{"formula": "Cd3 S2 Te4 Zn3", "sg": "Cm", "case": "ε_biax = +1% in the (001) plane", "xc": "LC-ωPBE", "computed lowest direct bandgap [eV]": 5.919}
{"formula": "Ba1 O3 Pd1", "sg": "P63mc", "xc": "r2SCAN meta-GGA", "computed E_g [eV]": 1.90}
{"formula": "Mn1 Ru2 Sc2 Sn1", "sg": "P-3m1", "xc": "PBEsol+SOC", "DOS within ~0.2 eV of E_F [states/eV per atom]": 0.482, "largest on-site spin moment [μB]": 3.081, "largest single-atom μ_orb (magnitude) [μB]": 0.018}
{"formula": "Pt1 Sn1 Zr1", "sg": "P-62m", "xc": "HSEsol", "V/N [Å^3/atom]": 19.3}
{"formula": "PtPd2Al", "sg": "I4/mcm", "xc": "MACE-MPA-0 (machine-learned potential)", "second-order elastic constant C44 [GPa]": 69.34, "ν_H": 0.353, "longitudinal wave velocity of the polycrystalline aggregate [km/s]": 4.423, "transverse sound velocity v_t of the polycrystalline aggregate [km/s]": 2.108, "θ_D^el [K]": 285.8}
{"formula": "Ca1 Cl3 P1 Zn2", "sg": "Pm", "case": "with the lattice vectors of CaZn2PBr3", "xc": "evGW0@r2SCAN", "computed E_g [eV]": 3.95}
{"formula": "Ge1 La1 Rh1", "sg": "P4/nmm", "xc": "GGA-PBEsol", "bulk modulus K [GPa]": 73}
{"formula": "Na3 P1 Se4", "sg": "Pmn21", "case": "with the lattice vectors of Ag3PSe4", "xc": "GGA-PBEsol", "remark": "without LO-TO splitting", "top zone-centre optical mode [cm-1]": 454}